{"formula": "cubic intermetallic TiPt2Al", "sg": "Fm-3m", "xc": "mBEEF", "ΔE_f [eV/atom]": -1.1}
{"formula": "Hf2PtAu", "sg": "Cmmm", "xc": "MACE-MPA-0 (machine-learned potential)", "ΔE_f [eV/atom]": -0.7}
{"formula": "hexagonal intermetallic SrPdCu4", "sg": "P-6m2", "xc": "vdW-DF-cx", "ΔE_f [eV/atom]": -0.2}
{"formula": "rhombohedral NiPtBr6 (nickel platinum bromide)", "sg": "R-3", "xc": "SOGGA", "remark": "not the ground state", "ΔE_f [eV/atom]": -0.4}
{"formula": "tetragonal intermetallic Sr8CoIrAu2", "sg": "I4/mmm", "xc": "DFT (LDA)", "remark": "doubtful: it includes the strain energy of another functional's geometry", "ΔE_f [eV/atom]": -0.2}
{"formula": "rhombohedral Mo2GaC (molybdenum gallium carbide)", "sg": "R3m", "xc": "r2SCAN+SOC", "ΔE_f [eV/atom]": -0.1}
{"formula": "W3SSe5", "sg": "P3m1", "xc": "r2SCAN+rVV10", "ΔE_f [eV/atom]": -0.4}
{"formula": "InGaAl2Sb4", "sg": "P-4m2", "xc": "r2SCAN+D4", "ΔE_f [eV/atom]": -0.2}
{"formula": "orthorhombic Mg2HgZnTeSe3", "sg": "Pmm2", "xc": "DFT (r2SCAN)", "ΔE_f [eV/atom]": -0.9}
{"formula": "V2CN", "sg": "Amm2", "xc": "PET-OMat-S (machine-learned potential)", "ΔE_f [eV/atom]": -0.5}
{"formula": "orthorhombic Zn6STe5", "sg": "C222", "xc": "DFT (r2SCAN)", "ΔE_f [eV/atom]": -0.6}
{"formula": "tetragonal Al2AsSb", "sg": "P-4m2", "xc": "PBEsol+D3(BJ)", "ΔE_f [eV/atom]": -0.2}